Simulation summary

r²SCAN gives La$_{2}$Cu$_{4}$SnGe$_{3}$ (P$\bar{4}$m2) an absorptive part of the interband relative permittivity at 0.5 eV of 59, an absorptive part of the interband relative permittivity at 0.75 eV of 27, an absorptive part of the interband relative permittivity at 1 eV of 17, an absorptive part of the interband relative permittivity at 1.25 eV of 15, an absorptive part of the interband relative permittivity at 1.5 eV of 16 and an absorptive part of the interband relative permittivity at 2 eV of 18.
r²SCAN predicts that CaLa$_{2}$Cu$_{9}$ (R$\bar{3}$m) has an absorptive part of the interband relative permittivity at 3 eV of 9.2 and an absorptive part of the interband relative permittivity at 5 eV of 6.2.
r²SCAN predicts that Ag$_{2}$AuF (R3m) has an absorptive part of the interband relative permittivity at 0.5 eV of 0.00, an absorptive part of the interband relative permittivity at 0.75 eV of 0.00, an absorptive part of the interband relative permittivity at 1 eV of 0.00, an absorptive part of the interband relative permittivity at 1.25 eV of 0.00, an absorptive part of the interband relative permittivity at 1.5 eV of 0.00 and an absorptive part of the interband relative permittivity at 2 eV of 4.1.
r²SCAN predicts that SmAgPb (P63mc) has an absorptive part of the interband relative permittivity at 3 eV of 16 and an absorptive part of the interband relative permittivity at 5 eV of 7.6.
r²SCAN gives Zr$_{2}$Ni$_{9}$Ge (P4/mmm) an absorptive part of the interband relative permittivity at 3 eV of 20 and an absorptive part of the interband relative permittivity at 5 eV of 7.4.
r²SCAN gives MnFeCoGa (Pmmm) an absorptive part of the interband relative permittivity at 0.5 eV of 45, an absorptive part of the interband relative permittivity at 0.75 eV of 60, an absorptive part of the interband relative permittivity at 1 eV of 42, an absorptive part of the interband relative permittivity at 1.25 eV of 33, an absorptive part of the interband relative permittivity at 1.5 eV of 27 and an absorptive part of the interband relative permittivity at 2 eV of 21.
r²SCAN predicts that Ti$_{5}$C$_{3}$As$_{2}$ (R$\bar{3}$m) has an absorptive part of the interband relative permittivity at 0.5 eV of 57, an absorptive part of the interband relative permittivity at 0.75 eV of 32, an absorptive part of the interband relative permittivity at 1 eV of 27, an absorptive part of the interband relative permittivity at 1.25 eV of 25, an absorptive part of the interband relative permittivity at 1.5 eV of 24 and an absorptive part of the interband relative permittivity at 2 eV of 18.
r²SCAN gives SmCuGa3 (I4mm) an absorptive part of the interband relative permittivity at 0.5 eV of 26, an absorptive part of the interband relative permittivity at 0.75 eV of 46, an absorptive part of the interband relative permittivity at 1 eV of 36, an absorptive part of the interband relative permittivity at 1.25 eV of 39, an absorptive part of the interband relative permittivity at 1.5 eV of 29 and an absorptive part of the interband relative permittivity at 2 eV of 33.
r²SCAN predicts that Y$_{2}$Zn$_{4}$Ga$_{3}$Al (P$\bar{4}$m2) has an absorptive part of the interband relative permittivity at 3 eV of 19 and an absorptive part of the interband relative permittivity at 5 eV of 7.7.
r²SCAN predicts that YSc$_{3}$Rh (Pmmn) has an absorptive part of the interband relative permittivity at 3 eV of 12 and an absorptive part of the interband relative permittivity at 5 eV of 6.9.
r²SCAN gives BaMgInGe$_{2}$ (I$\bar{4}$m2) an absorptive part of the interband relative permittivity at 3 eV of 16 and an absorptive part of the interband relative permittivity at 5 eV of 6.5.
r²SCAN predicts that Ba2MgZn5 (P1) has an absorptive part of the interband relative permittivity at 3 eV of 11 and an absorptive part of the interband relative permittivity at 5 eV of 3.2.
r²SCAN predicts that Y3RhPt2GaSn2 (Amm2) has an absorptive part of the interband relative permittivity at 0.5 eV of 21, an absorptive part of the interband relative permittivity at 0.75 eV of 14, an absorptive part of the interband relative permittivity at 1 eV of 14, an absorptive part of the interband relative permittivity at 1.25 eV of 16, an absorptive part of the interband relative permittivity at 1.5 eV of 17 and an absorptive part of the interband relative permittivity at 2 eV of 17.
r²SCAN+rVV10 gives Sr$_{2}$ScZrAs$_{4}$ (P2/m) an absorptive part of the interband relative permittivity at 0.5 eV of 17, an absorptive part of the interband relative permittivity at 0.75 eV of 15, an absorptive part of the interband relative permittivity at 1 eV of 11, an absorptive part of the interband relative permittivity at 1.25 eV of 13, an absorptive part of the interband relative permittivity at 1.5 eV of 11 and an absorptive part of the interband relative permittivity at 2 eV of 10.
r²SCAN gives LuV6Sn6 (P6/mmm) an absorptive part of the interband relative permittivity at 3 eV of 14 and an absorptive part of the interband relative permittivity at 5 eV of 14.
r²SCAN gives Sc$_{3}$Zn$_{8}$ (Immm) an absorptive part of the interband relative permittivity at 0.5 eV of 52, an absorptive part of the interband relative permittivity at 0.75 eV of 47, an absorptive part of the interband relative permittivity at 1 eV of 36, an absorptive part of the interband relative permittivity at 1.25 eV of 26, an absorptive part of the interband relative permittivity at 1.5 eV of 18 and an absorptive part of the interband relative permittivity at 2 eV of 11.
r²SCAN gives Sr$_{4}$ScTi$_{3}$O$_{12}$ (Im$\bar{3}$m) an absorptive part of the interband relative permittivity at 3 eV of 0.09 and an absorptive part of the interband relative permittivity at 5 eV of 4.8.
r²SCAN predicts that LiZr$_{5}$P$_{6}$ (C2/m) has an absorptive part of the interband relative permittivity at 0.5 eV of 29, an absorptive part of the interband relative permittivity at 0.75 eV of 22, an absorptive part of the interband relative permittivity at 1 eV of 15, an absorptive part of the interband relative permittivity at 1.25 eV of 11, an absorptive part of the interband relative permittivity at 1.5 eV of 9.4 and an absorptive part of the interband relative permittivity at 2 eV of 11.
r²SCAN predicts that Mg8Pt2Ag (Imm2) has an absorptive part of the interband relative permittivity at 0.5 eV of 106, an absorptive part of the interband relative permittivity at 0.75 eV of 50, an absorptive part of the interband relative permittivity at 1 eV of 40, an absorptive part of the interband relative permittivity at 1.25 eV of 22, an absorptive part of the interband relative permittivity at 1.5 eV of 14 and an absorptive part of the interband relative permittivity at 2 eV of 16.
r²SCAN gives Ca3Cu2Zn7 (R-3m) an absorptive part of the interband relative permittivity at 3 eV of 4.4 and an absorptive part of the interband relative permittivity at 5 eV of 5.1.
r²SCAN gives Ba$_{3}$RhPt$_{6}$B$_{2}$ (R$\bar{3}$m) an absorptive part of the interband relative permittivity at 0.5 eV of 38, an absorptive part of the interband relative permittivity at 0.75 eV of 40, an absorptive part of the interband relative permittivity at 1 eV of 55, an absorptive part of the interband relative permittivity at 1.25 eV of 31, an absorptive part of the interband relative permittivity at 1.5 eV of 22 and an absorptive part of the interband relative permittivity at 2 eV of 16.
r²SCAN gives TaV$_{5}$Ir$_{2}$ (P$\bar{4}$m2) an absorptive part of the interband relative permittivity at 3 eV of 18 and an absorptive part of the interband relative permittivity at 5 eV of 11.
r²SCAN gives Ag5Au2Ge (Pbam) an absorptive part of the interband relative permittivity at 3 eV of 5.8 and an absorptive part of the interband relative permittivity at 5 eV of 4.6.
r²SCAN gives CaYAgZn (P4mm) an absorptive part of the interband relative permittivity at 3 eV of 8.1 and an absorptive part of the interband relative permittivity at 5 eV of 4.0.
r²SCAN gives Ag$_{2}$Au$_{3}$Sn$_{2}$ (C2/m) an absorptive part of the interband relative permittivity at 0.5 eV of 76, an absorptive part of the interband relative permittivity at 0.75 eV of 67, an absorptive part of the interband relative permittivity at 1 eV of 47, an absorptive part of the interband relative permittivity at 1.25 eV of 37, an absorptive part of the interband relative permittivity at 1.5 eV of 32 and an absorptive part of the interband relative permittivity at 2 eV of 20.
r²SCAN gives Ca$_{3}$Sc$_{2}$ZrAs$_{6}$ (C2/m) an absorptive part of the interband relative permittivity at 0.5 eV of 11, an absorptive part of the interband relative permittivity at 0.75 eV of 20, an absorptive part of the interband relative permittivity at 1 eV of 12, an absorptive part of the interband relative permittivity at 1.25 eV of 8.8, an absorptive part of the interband relative permittivity at 1.5 eV of 13 and an absorptive part of the interband relative permittivity at 2 eV of 10.
r²SCAN gives Y$_{2}$Sn$_{5}$ (Pmmn) an absorptive part of the interband relative permittivity at 0.5 eV of 84, an absorptive part of the interband relative permittivity at 0.75 eV of 65, an absorptive part of the interband relative permittivity at 1 eV of 43, an absorptive part of the interband relative permittivity at 1.25 eV of 35, an absorptive part of the interband relative permittivity at 1.5 eV of 28 and an absorptive part of the interband relative permittivity at 2 eV of 19.
r²SCAN predicts that Mg$_{2}$In$_{6}$Ga (C2/m) has an absorptive part of the interband relative permittivity at 0.5 eV of 187, an absorptive part of the interband relative permittivity at 0.75 eV of 103, an absorptive part of the interband relative permittivity at 1 eV of 66, an absorptive part of the interband relative permittivity at 1.25 eV of 48, an absorptive part of the interband relative permittivity at 1.5 eV of 35 and an absorptive part of the interband relative permittivity at 2 eV of 19.
r²SCAN gives Sc$_{2}$ZrNbO (P4/mmm) an absorptive part of the interband relative permittivity at 0.5 eV of 80, an absorptive part of the interband relative permittivity at 0.75 eV of 46, an absorptive part of the interband relative permittivity at 1 eV of 28, an absorptive part of the interband relative permittivity at 1.25 eV of 27, an absorptive part of the interband relative permittivity at 1.5 eV of 26 and an absorptive part of the interband relative permittivity at 2 eV of 21.
r²SCAN predicts that Y$_{2}$CuAl$_{3}$ (P6$_{3}$/mmc) has an absorptive part of the interband relative permittivity at 0.5 eV of 72, an absorptive part of the interband relative permittivity at 0.75 eV of 57, an absorptive part of the interband relative permittivity at 1 eV of 29, an absorptive part of the interband relative permittivity at 1.25 eV of 17, an absorptive part of the interband relative permittivity at 1.5 eV of 20 and an absorptive part of the interband relative permittivity at 2 eV of 19.
r²SCAN predicts that Ag$_{4}$Au$_{4}$Ga (I4/mmm) has an absorptive part of the interband relative permittivity at 0.5 eV of 109, an absorptive part of the interband relative permittivity at 0.75 eV of 61, an absorptive part of the interband relative permittivity at 1 eV of 33, an absorptive part of the interband relative permittivity at 1.25 eV of 19, an absorptive part of the interband relative permittivity at 1.5 eV of 11 and an absorptive part of the interband relative permittivity at 2 eV of 5.3.
r²SCAN predicts that LaNiRhSbP (P4/nmm) has an absorptive part of the interband relative permittivity at 0.5 eV of 43, an absorptive part of the interband relative permittivity at 0.75 eV of 35, an absorptive part of the interband relative permittivity at 1 eV of 22, an absorptive part of the interband relative permittivity at 1.25 eV of 18, an absorptive part of the interband relative permittivity at 1.5 eV of 14 and an absorptive part of the interband relative permittivity at 2 eV of 11.